Calculated properties

Crystal, Case, Theory, Remark, Core-level C 1s binding-energy shift (relative to C bonded to 3 H and Hf in gaseous Hf(MeCp)2Me(OMe)) [eV], Initial-state part of the C 1s shift (relative to C bonded to 3 H and Hf in gaseous Hf(MeCp)2Me(OMe)) [eV], Final-state (screening) part of the C 1s shift (relative to C bonded to 3 H and Hf in gaseous Hf(MeCp)2Me(OMe)) [eV]
α-cristobalite SiO₂ (101) with silanol number α_OH = 4.9 nm⁻² (single silanols), "C atom (in C13H17Hf; bonded to 3 H and Hf) of the adsorbed product of the step O-H* + Hf(MeCp)2Me(OMe) → O-Hf(MeCp)2Me* + MeOH, coverage 0.61 × 10¹⁴ cm⁻²", r2SCAN ΔSCF on r2SCAN+rVV10 geometries, not checked against measurements; the product may have lower forms, 0.60, 1.20, -0.60